First-principles data

USbS (space group P4/nmm), Ti substituting for U, 1 in 8
functional: DFT-r2SCAN
remark: doubtful: it includes the strain energy of another functional's geometry
substitution energy: 1.89 eV

HfRu2Ge (space group Fm-3m), Al substituting for Ge, 1 in 8
functional: PET-MAD-S 1.6 (machine-learned potential)
substitution energy: -0.92 eV

NbCrPt6 (space group P4/mmm), substitutional vanadium impurity at the Cr site, 1-in-4 replacement
functional: DFT-r2SCAN
substitution energy: -0.45 eV

Cu2ZnSiS2Te2 (space group C2), Br substituting for S, 1 in 8
functional: DFT-HSE06
remark: doubtful: it includes the strain energy of another functional's geometry
substitution energy: 1.68 eV

AgCNS (space group Pnnm), substitutional Se impurity at the N site, 1-in-8 replacement
functional: DFT-PBEsol
substitution energy: 2.00 eV

D022 VPd3, substitutional Sn impurity at the Pd site (site 2 of 2), 1-in-24 replacement
functional: DFT-PBEsol
substitution energy: -0.40 eV

LaRh6Si3Sb (space group P-6m2), substitutional Pb impurity at the Si site, 1-in-9 replacement
functional: r²SCAN-L
remark: doubtful: it includes the strain energy of another functional's geometry
substitution energy: 1.79 eV

Pd3Bi3Sb (space group R-3), substitutional Pb impurity at the Bi site, 1-in-12 replacement
functional: SCAN+rVV10
remark: doubtful: it includes the strain energy of another functional's geometry
substitution energy: -0.12 eV

Na4GeO4 (space group P-1), substitutional S impurity at the O site (site 2 of 4), 1-in-16 replacement
functional: DFT-HSE06
substitution energy: 2.09 eV

TaP (space group I41md), substitutional Cl impurity at the P site, 1-in-18 replacement
functional: DFT (LDA)
remark: doubtful: it includes the strain energy of another functional's geometry
substitution energy: 1.54 eV

TiNi12 (space group I4/mmm), Al substituting for Ni (12-fold site), 1 in 24
functional: DFT-r2SCAN
substitution energy: -1.42 eV

Ba3Ga2Si4 (space group C2/m), Sn substituting for Ga, 1 in 6
functional: DFT-HSE06
remark: doubtful: it includes the strain energy of another functional's geometry
substitution energy: 0.50 eV

Ba2Ir3O9 (space group I23), substitutional N impurity at the O site (site 1 of 2), 1-in-18 replacement
functional: DFT-HSE06
substitution energy: 3.03 eV

Mg2GeSiN4 (space group Pmn21), In substituting for Si, 1 in 4
functional: BEEF-vdW
substitution energy: 5.09 eV

BaAu2GaGe (space group Cmme), substitutional In impurity at the Ga site, 1-in-6 replacement
functional: DFT-HSE06
substitution energy: 0.05 eV

Ba2Sc2O5 (space group Pbam), substitutional Sr impurity at the Ba site, 1-in-8 replacement
functional: DFT-PBEsol
substitution energy: 0.00 eV